Simulation summary

Within DFT (LDA), Pt4RuIrNi2Si8 in No. 8 (remark: doubtful: it includes the strain energy of another functional's geometry) is found to have an enthalpy of mixing ΔH_mix from the Pm end members Pt2IrNiSi4 and Pt2RuNiSi4 of 0.458 meV per atom.